First-principles data

GGA-PBEsol run on barium orthotitanate (#14), Bi_Ba (8-fold site), 1 in 8 finished: energy of substitution = 5.6 eV
PET-OMAD-S (machine-learned potential) run on Cd4Ca3SrP6 (#8) finished: average volume per atom = 22 Å³/atom
r²SCAN run on InGa2AlP4 (P3m1), neutral Ga vacancy (site 1 of 2), 32-atom cell finished: average nearest-neighbor outward relaxation at the defect site = 0.008 Å, maximum host-atom displacement = 0.072 Å
GGA-PBEsol run on Zn3Au3Ca, (0001)-oriented film, about 10 Å thick (on the ordered crystal's own axes) finished: electronic DOS in a window of about ±0.2 eV centered on the Fermi energy = 0.339 states/eV per atom
GGA-PBEsol run on Au7Zn (Fm-3m), In substituting for Zn, 1 in 4 finished: energy of substitution = -0.1 eV
HSE run on In4P2AsSb (#8), Ge_P (site 3 of 4), 1 in 8 finished: calculated largest energy gap near the Fermi level = 0.367 eV, calculated highest occupied to lowest unoccupied eigenvalue gap = 0.000 eV
N12 run on RuSc6Ge2 (10-10) surface (#189), 12.5 Å film (remark: doubtful: it includes the strain energy of another functional's geometry) finished: surface energy per unit area = 1.4 J m⁻²
r²SCAN run on Fe3Al (Fm-3m), Ir substituting for Fe (next to 8 Fe), 1 in 24 finished: electronic DOS in a window of about ±0.4 eV centered on the Fermi energy = 0.769 states/eV per atom, spin polarization near the Fermi level = -56.08 %, M_tot per cell = 58.62 Bohr magnetons, maximum site-projected spin moment = 2.688 Bohr magnetons
r²SCAN run on VMgN2 (10-10) surface (#166), 4.2 Å film finished: surface energy per unit area = 3.1 J m⁻²
GGA-PBEsol run on Hg3PbSe4 (#121) finished: ρ_calc = 7.464 g cm⁻³, average nearest-neighbor distance ⟨dNN⟩ = 2.700 Å, lattice parameter a = 6.315 Å, avg. distance from Hg to its 4 NNs = 2.673 Å
r²SCAN+rVV10 run on CuNiMg4 (#124) finished: electronic DOS in a window of about ±0.4 eV centered on the Fermi energy = 0.375 states/eV per atom
LDA run on Ga2Pt2Rh (10-11) surface (#164), 8.8 Å film finished: WF = 5.4 eV
PBEsol+SOC run on Al3Ni2Mn (110) surface (#123), 4.0 Å film finished: electronic DOS in a window of about ±0.2 eV centered on the Fermi energy = 0.652 states/eV per atom, maximum site-projected spin moment = 3.055 Bohr magnetons, maximum magnitude of the site-projected orbital moment = 0.014 Bohr magnetons
r²SCAN run on Sc2PBi (#166), Va_P (q = 0), 28-atom cell, from the pure elements finished: ΔEf = 4.1 eV
r²SCAN run on NbTa2P, (010)-oriented film, about 14 Å thick (on the ordered crystal's own axes), with Zr for the outermost Nb finished: electronic DOS in a window of about ±0.2 eV centered on the Fermi energy = 0.621 states/eV per atom
r²SCAN+D4 run on BiSbSeTe2 (Cm) finished: hole effective mass (harmonic mean over directions) = 0.140 m_e
r²SCAN run on AgCa2, (10-10)-oriented film, about 7 Å thick, with Mg for the outermost Ca finished: WF = 3.1 eV
GGA-PBEsol run on PbTe3 (P4/nmm) finished: average volume per atom = 32 Å³/atom
LAK run on Tl4C2Se5S (#1) (remark: doubtful: it includes the strain energy of another functional's geometry) finished: enthalpy of mixing ΔH_mix from the C2/c end members Tl2CS3 and Tl2CSe3 = -1.472 meV/atom
r²SCAN+SOC run on Mo3Nb2Ta (#123), vanadium incorporated on the niobium sublattice, 1 in 8 finished: electronic DOS in a window of about ±0.4 eV centered on the Fermi energy = 0.726 states/eV per atom
HISS run on Pb2CoWO6 (C2/m), V substituting for W, 1 in 4 (remark: not the ground state) finished: calculated largest energy gap near the Fermi level = 2.079 eV, calculated highest occupied to lowest unoccupied eigenvalue gap = 0.024 eV, M_tot per cell = 13 Bohr magnetons, maximum site-projected spin moment = 3.006 Bohr magnetons
PET-MAD-S 1.6 (machine-learned potential) run on UBN (Cmcm) finished: enthalpy of formation = -1.2 eV/atom
LDA run on La8As5S3 (#166) finished: electronic DOS in a window of about ±0.4 eV centered on the Fermi energy = 0.340 states/eV per atom
r²SCAN run on Al4Au3MgCa2 (#21) finished: electronic DOS in a window of about ±0.4 eV centered on the Fermi energy = 0.467 states/eV per atom
HSE run on SrUSe2O8 (P-1), neutral O vacancy (site 3 of 8), 24-atom cell, from the pure elements (remark: doubtful: it includes the strain energy of another functional's geometry) finished: ΔEf = 2.7 eV
MACE-MPA-0 (machine-learned potential) run on SnLa3O (#166), N_O, 1 in 7 finished: energy of substitution = 2.7 eV
LAK run on SnMgPAs (#24), Bi_Sn, 1 in 8 (remark: doubtful: it includes the strain energy of another functional's geometry) finished: energy of substitution = 1.4 eV
LDA run on SnTi4C2Se (#187), Ti_Sn (q = 0), 32-atom cell, from the pure elements (remark: doubtful: it includes the strain energy of another functional's geometry) finished: ΔEf = 1.8 eV
r²SCAN+SOC run on SnCs2Cl4Br2 (#139) finished: calculated lowest direct band-gap energy E_dir = 2.621 eV
HSE run on Al2In2NAs3 (#38), As_N (q = 0), 32-atom cell finished: electronic DOS in a window of about ±0.4 eV centered on the Fermi energy = 0.074 states/eV per atom
r²SCAN+rVV10 run on Co2BaP2O8 (#148), Va_O (q = 0) (4-fold site), 52-atom cell finished: M_tot per cell = 24 Bohr magnetons, maximum site-projected spin moment = 2.656 Bohr magnetons
GGA-PBEsol run on Zr4TiN5 (I4/m) finished: electronic DOS in a window of about ±0.2 eV centered on the Fermi energy = 0.387 states/eV per atom, Voigt–Reuss–Hill shear modulus = 162.2 GPa, isotropic Young's modulus in the Voigt–Reuss–Hill (VRH) scheme = 405.4 GPa, C11 = 541.0 GPa, C12 = 152.6 GPa, C13 = 114.7 GPa